Computed values

r²SCAN+rVV10 run on free-standing HfO₂ slab (parent phase: monoclinic P21/c, orientation: (001), cation layers: 6), with 3 H2O taken up on each face per 26 Å² cell (remark: not checked against measurements) finished: average QTAIM charge of surface H₂O without cation coordination = 0.00 e, mean d(M–H₂O) for surface H₂O bonded to 1 cation = 2.34 Å, mean QTAIM charge of surface H₂O with 1 nearest-neighbour cation = 0.00 e
r²SCAN+rVV10 run on α-cristobalite SiO2(101) with 4.9 single silanols per nm², reaction O-Hf(NEtMe)3* + AcOH → O-Hf(NEtMe)2(OAc)* + HNEtMe (co-reactant's ligand exchange; following O-H* + Hf(NEtMe)4 → O-Hf(NEtMe)3* + HNEtMe; the grafted Hf is bonded to one O and one OH of the surface), 1.63 nm² cell (remark: other bonds change too) finished: ΔE_ZPE of the overall reaction, from separated reactants to separated products = 0.07 eV
r²SCAN+rVV10//rev-vdW-DF2 run on CCHCHCCHC* fragmentation step giving CCHCHC* + CHC* on an Ni(111) slab (remark: the same calculation in rev-vdW-DF2 missed its lab check; the barrier may be too low, as DFT didn't follow the whole path) finished: forward activation barrier from the adsorbed reactant = 1.06 eV
r²SCAN on r²SCAN+rVV10 geometries run on gaseous tetrakis(dimethylamido)molybdenum (Mo(NMe2)4), C atom (bonded to 3 H and N; one of 8 alike), isolated molecule finished: ground-state Bader charge of C = 0.35 e, Bader charge on C in the core-hole state, including the charge of the hole = -0.75 e
rev-vdW-DF2 run on reaction Rh(cod)* + O* → Rh(cyclo[CCH2CH2CHCHCH2CH2CH])* + OH* on Rh(211), cod: 1,5-cyclooctadiene finished: C-H bond length in the transition state (breaking bond) = 1.30 Å, forming H-O bond distance at the TS = 1.33 Å, modulus of the imaginary harmonic frequency of the transition structure on a rigid slab = 1283 cm⁻¹, net adsorbate charge at the transition state from Bader analysis = -0.48 e, ZPE correction to Ea,fwd = -0.15 eV
GGA-PBEsol run on polar orthorhombic (Pca21) HfO2 with Al on 6.25% of the cation sites and compensating vacancies on 1.56% of the O sites, (001) film at 0% biaxial strain, one quasi-random Hf30Al2O63 cell, uniform polarization reversal with the polar and spacer layers swapping roles (remark: not checked against measurements) finished: activation barrier for ferroelectric switching = 45.5 meV per formula unit, energy difference between the reversed and initial states at fixed dopant positions = 22.0 meV per formula unit, spontaneous polarisation along c, taken as half the switched charge = 44.3 μC/cm2
HSE06 on r²SCAN geometries run on amorphous InGaZnO4 of low density (5.24 g/cm³), Ga atom (bonded to 4 O at 1.80 to 1.93 Å), defect-free, quenched sample 3 (remark: such values missed their lab check; a learned potential made the glass) finished: ⁷¹Ga QCC (C_Q) = 20.0 MHz
PBEsol on HSE06 geometries run on wurtzite GaN (P63mc), Li on Ga's site, charge 0, spin 1, about Cs symmetry, nucleus: Ga with 4 N at 1.92 to 1.94 Å, 1.94 Å from the atom with the most spin, mean of 3 alike (remark: the isotropic part lacks core polarization) finished: A_iso(⁶⁹Ga) = -35.3 MHz, Ga-69 dipolar hyperfine constant A_dip (A∥ = A_iso + 2A_dip) = 0.97 MHz
PBEsol on r²SCAN geometries run on Cu (Fm-3m), cadmium on the copper sublattice at the γus configuration for (110) slip by 1/2[1-10] (remark: not checked against measurements) finished: ΔE_seg (site adjacent to the fault plane, nearest position, negative = segregation favored) = -0.122 eV
CCSD(T)//ωB97X-D3(BJ) run on gas-phase LuH₃ fragmenting into LuH₂ and atomic hydrogen (remark: not checked against measurements) finished: BDE at 0 K = 3.09 eV
r²SCAN + Landauer transport run on Co-substituted Σ5 (310)[001] STGB (Al site) of CsCl-type RuAl, 3.55 solute atoms per nm² (remark: this method missed its lab check on pure metals' clean boundaries; what a magnetic solute adds depends strongly on the functional; may not be converged) finished: ΔRA relative to the clean boundary = 0.22 fΩ m², RA = 2.61 fΩ m², average probability of electron reflection = 77.3 %, Landauer conductance per unit area = 0.2963 ×10¹⁵ S/m²
r²SCAN+rVV10 run on shorted metal-insulator-metal capacitor with WSi₂(110) electrodes and a wurtzite AlN(0001) dielectric, 8 cation planes thick, tetragonal WSi2 strained to fit the film, abrupt single-domain model (remark: not checked against measurements; an electrode reconstructed) finished: out-of-plane electric field in the film (negative when opposite to the polarization) = 1.8 MV/cm
HSE06 (partly with r²SCAN force constants) + T-matrix and Boltzmann transport run on zinc-blende InP, Si-on-P substitution (Si_P), charge -1, no free-carrier scattering, 1e20 defects/cm³ (remark: the same calculation in r2SCAN missed its lab check on dopants that give free carriers; the defect's scattering is probably a little low; the change in the bonds probably reaches beyond the atoms calculated) finished: κL reduction at 300 K = 22 %, defect-induced thermal resistivity at 300 K = 4.0 m K/kW
r²SCAN on HSE06 geometries run on β-Ga2O3 (C2/m), Fe on Ga's site, charge 0, spin 5/2, on the Ga site with 6 O at a mean 2.00 Å, about Cs symmetry, nucleus: O with 3 Ga at 1.86 to 2.07 Å and 1 Fe at 2.12 Å, 2.12 Å from the atom with the most spin, mean of 2 alike finished: nuclear quadrupole coupling constant of ¹⁷O = -2.53 MHz, spin density integrated over the atom's Voronoi cell = 0.080 electrons
ωB97M-V/SMD//B3LYP-D4 with no outer waters run on [MoO₂F₄]3− in water, distorted octahedral, doublet finished: Mo IAO atomic charge = 1.81 e, average F ligand charge (IAO) = -0.74 e, average partial charge on an oxo oxygen atom from intrinsic atomic orbital analysis = -0.92 e, unpaired spin population on the Mo atom = 0.84
PBEsol on r²SCAN geometries run on TiN (Fm-3m), Ru migration by the vacancy mechanism, on N's site, paired with a vacancy of N (remark: the same calculation in r2SCAN missed its lab check) finished: diffusion activation energy at constant vacancy concentration = 2.67 eV
GGA-PBEsol run on otherwise H-covered Si(110), band of the bend of SiH bonded to three Si (6 modes per cell) at the reacting site after the step SiH2Cl2(g) → SiHCl2* + H* (at two bonded surface atoms (bare Si and bare Si)), 1.3 nm² cell (remark: not checked against measurements; the product may have lower forms; rough, from few k-points) finished: in-plane infrared intensity Ix + Iy per cell = 1500 km/mol
HISS run on β-Si₃N₄, N self-interstitial (Nᵢ), net spin 1 μB at charge +2 and 0 μB at charge +1 (remark: such values missed their lab check) finished: effective phonon energy ħΩ in charge state +2, along the +2/+1 configuration coordinate = 42 meV, relaxation energy in charge state +1, from the equilibrium geometry of charge state +2 = 1.39 eV, Huang–Rhys factor in charge state +1, starting from the geometry of charge state +2 = 21, effective phonon energy ħΩ in charge state +1, along the +2/+1 configuration coordinate = 60 meV, spectral width of the emission at T = 0 K (e⁻ capture, initial q = +2) = 0.46 eV
r²SCAN+rVV10 run on Zn-Zr co-doped h-BN-like GaN (16.7% Zn, 16.7% Zr of cation sites), constrained to be planar, stress-free, one quasi-random Ga32Zn8Zr8N48 cell finished: volume per cation = 23.47 Å3, lattice constant ratio (c/a) = 1.386
ωB97M-V//PBE0-D3(BJ) run on gas-phase reaction Mo(CO)5(NMe3) → Mo(CO)5 + NMe3 (remark: this method missed its lab check) finished: BDE_298 = 126.7 kJ mol⁻¹, reaction Gibbs free energy at 298 K and 1 bar = 80 kJ mol⁻¹, reaction Gibbs free energy at 500 K and 1 bar = 46 kJ mol⁻¹, reaction Gibbs free energy at 700 K and 1 bar = 13 kJ mol⁻¹
r²SCAN+rVV10 run on bare Mo(110) surface, reaction H2O → OH* + H* (dissociative adsorption), 1.12 nm² cell finished: d(H–O) at the TS (bond cleaved) = 1.19 Å, lower bound on the magnitude of the imaginary frequency at the transition state = 1191 cm⁻¹
TASK on r²SCAN geometries run on F-43m GaAs host with cadmium incorporated at 1.56% of the gallium lattice positions (3.4×10²⁰ cm⁻³), periodic array of neutral dopants, at the undoped r2SCAN lattice, no spin-orbit coupling (remark: not checked against measurements) finished: ΔEV on doping (host-core aligned) = 0.080 eV, fraction of spectral weight preserved at the valence band edge = 91 %, VBM weight on Cd = 2.5 %, CBM energy of the doped crystal relative to the pristine CBM, after alignment at the host cores = 0.027 eV, unfolded spectral weight of the conduction band minimum = 97 %, Cd character at the bottom of the conduction band = 0.1 %
ωB97M-V//ωB97X-D3(BJ) run on reaction SiHFBr₂⁺(g) → SiFBr₂⁺(g) + H(g) (remark: not checked against measurements) finished: 0 K dissociation energy = 1.17 eV
r²SCAN+rVV10 run on amorphous Al₂O₃ surface at a coverage of 7.2 OH per nm², surface O atom (bonded to 3 Al; accepting an H bond from O; 2.9 Å below the adsorbate-free surface's top heavy atom) beside intact adsorbed SiH2I2, coverage 0.90 per nm² (remark: one small patch, and a learned potential made the glass; the surface is metastable, as it has a lower form; partly dissociated, with a bond stretched by over 18%; a bond of the surface opens) finished: smallest bond length d(O–Al) = 1.79 Å, longest O–Al bond = 1.93 Å, r(H···A) as hydrogen-bond acceptor from O–H = 1.61 Å